DFT results

Q: What does DFT (PBE) give for rhombohedral InLiTe2 in #160 (-1% (0001) biaxial strain)?
A: The mean in-plane stress σ∥ (positive = tensile) is -0.531 GPa.

Q: What does DFT (PBEsol) give for monoclinic ScYSi2O7 in #5 (+2% (010) biaxial strain)?
A: The mean in-plane stress σ∥ (positive = tensile) is 5.155 GPa.

Task: estimate the DFT (PBE) result for tetragonal Al2CuRh in #99 (+2% (001) biaxial strain) (remark: doubtful).
Answer: mean in-plane stress σ∥ (positive = tensile) 4.062 GPa

Q: What does DFT (r2SCAN) give for orthorhombic TiHfSr2O6 in #38 (+1.5% biaxial strain parallel to (001), zero out-of-plane strain)?
A: The mean in-plane stress σ∥ (positive = tensile) is 5.684 GPa.

Task: estimate the DFT-LDA result for monoclinic VTa3O10 in #6 (+3.6% biaxial strain parallel to (001), zero out-of-plane strain).
Answer: mean in-plane stress σ∥ (positive = tensile) 12.23 GPa

Q: What does DFT (PBEsol) give for trigonal Hg2Cd4SeTe5 in #156 (+2.4% biaxial strain parallel to (0001), zero out-of-plane strain)?
A: The mean in-plane stress σ∥ (positive = tensile) is 2.131 GPa.

Task: estimate the DFT (PBEsol) result for delafossite InCuO2 in #166 (+1% (10-10) biaxial strain) (remark: doubtful).
Answer: mean in-plane stress σ∥ (positive = tensile) 2.610 GPa

Q: What does DFT-LDA give for rhombohedral CuNi2Co2 in #160 (+0.75% (0001) biaxial strain) (remark: doubtful)?
A: The mean in-plane stress σ∥ (positive = tensile) is 3.752 GPa.